formula  system  theory  remark  Arrhenius activation energy of molecular desorption (250 °C) [eV]  log10 of the rate constant of molecular desorption in s⁻¹ (150 °C)  log10 of the rate constant of molecular desorption in s⁻¹ (250 °C)  log10 of the rate constant of molecular desorption in s⁻¹ (350 °C)
a-HfO₂ with an OH site density of 6.7 sites/nm²  tetrakis(dimethylamido)hafnium adsorbed on a full inhibitor layer of butyltrihydroxysilane (bound by Si(nBu)(OH)3 + OH* → SiC4H11O3* + H2O; 4.2 per nm²), 1.19 nm² surface unit cell  transition-state theory on optB88-vdW//r2SCAN+rVV10  not checked against measurements; one patch of a glass that a learned potential made; the reference layer relaxed to a lower form; with estimated vibrations  0.89  8.5  10.5  11.9